When N-on-O substitutional defect near the amorphous HfO2/amorphous InGaZn4O7 heterointerface (site with 3 Hf and 1 Zn neighbors in amorphous HfO2, 2.8 Å away from interface 2) is calculated with TASK (remark: one site in one model; a metastable level in HSE06; includes a wider rearrangement of the stack; not converged with the cell's size; the same calculation in HSE06 missed its lab check), the Fermi level above the amorphous InGaZn4O7 VBM at which charge states +5 and +4 have equal formation energy is 1.16 eV, the Fermi level above the amorphous InGaZn4O7 VBM at which charge states +4 and +3 have equal formation energy is 0.89 eV and the Fermi level above the amorphous InGaZn4O7 VBM at which charge states +1 and 0 have equal formation energy is 1.49 eV.